Computed values

compound  symmetry  system  functional  remark  result
In2Na2SiS6  Cc, no. 9  I on the S site (site 1 of 6), 1-in-24 replacement  r²SCAN+rVV10  -  net spin moment of the cell 1 μB; largest spin moment on one atom 0.244 μB
AlCoIrTa  R3m, no. 160  Cd on the Al site, 1-in-8 replacement  r²SCAN  doubtful  net spin moment of the cell 0.259 μB; largest spin moment on one atom 1.678 μB
IrMgNaH6  F-43m, no. 216  Au on the Mg site, 1-in-4 replacement  WC  -  net spin moment of the cell 1 μB; largest spin moment on one atom 0.272 μB
AlIn2Sc4N7  Cm, no. 8  neutral vacancy on the In sublattice (site 2 of 2), 42-site supercell  LDA  doubtful: the moment doesn't fit the electron count, so bands are partly filled on this k-mesh  net spin moment of the cell 1.244 μB; largest spin moment on one atom 0.238 μB
Mn3O4  I4_1/a, no. 88  neutral vacancy on the O sublattice, 28-site supercell  AM05  -  net spin moment of the cell 12 μB; largest spin moment on one atom 4.525 μB
KLiSO4  P63  P substituting for O (2-fold site), 1 in 24  r²SCAN+rVV10  -  net spin moment of the cell 1 μB; largest spin moment on one atom 0.362 μB
PbNiK2N6O12  Fm-3, no. 202  neutral vacancy on the N sublattice, 44-site supercell  r²SCAN  -  net spin moment of the cell 5 μB; largest spin moment on one atom 1.525 μB
chalcopyrite MgSiAs2  -  Pt on the Si site, 1-in-16 replacement  PBEsol+SOC  doubtful: the moment doesn't fit the electron count, so bands are partly filled on this k-mesh  net spin moment of the cell 1.38 μB; largest spin moment on one atom 0.286 μB; largest orbital moment on one atom, in size 0.028 μB
MoWSTe3  P3m1, no. 156  P on the S site (next to 3 Mo), 1-in-6 replacement  HSE06  doubtful  net spin moment of the cell 0.500 μB; largest spin moment on one atom 0.115 μB
SnZrNi2O6  R3, no. 146  neutral Zr self-interstitial, 40-site supercell  PBEsol  not the ground state  net spin moment of the cell 14 μB; largest spin moment on one atom 1.462 μB
NiTeO2  R-3m  neutral O vacancy, 32-atom cell  HSE06  -  net spin moment of the cell 1.083 μB; largest spin moment on one atom 1.727 μB
wurtzite BeO  P63mc  Sb substituting for Be, 1 in 24  mBEEF  -  net spin moment of the cell 0.999 μB; largest spin moment on one atom 0.306 μB
Al5InAs4Sb2  P3m1, no. 156  Hg on the Al site (site 4 of 5), 1-in-20 replacement  r²SCAN  doubtful: the moment doesn't fit the electron count, so bands are partly filled on this k-mesh  net spin moment of the cell 0.556 μB; largest spin moment on one atom 0.050 μB
AgRbSiF6  P312, no. 149  neutral F self-interstitial, 27-site supercell  TASK  -  net spin moment of the cell 1 μB; largest spin moment on one atom 0.339 μB
CrMg3N4  Pmn2_1, no. 31  Si on the N site (site 1 of 3), 6.25% Si substitution  LDA+U  -  net spin moment of the cell 1.001 μB; largest spin moment on one atom 1.092 μB
OsLa6I10  P-1, no. 2  neutral Os-on-I antisite defect (site 4 of 5), 34-site supercell  PBEsol  -  net spin moment of the cell 1 μB; largest spin moment on one atom 0.058 μB